Simulation summary

In4AlSb5 (space group R3m)
functional: GW (G0W0@r2SCAN)
theoretical E_g: 0.66 eV

monoclinic ordered Cd₀.₂₅Mg₀.₇₅S₀.₅Te₀.₅ (space group #6), biaxial ε_∥ = +1.5%, (001) plane
functional: DFT-r2SCAN
remark: without LO-TO splitting
highest-frequency Γ mode without LO–TO splitting: 345 cm-1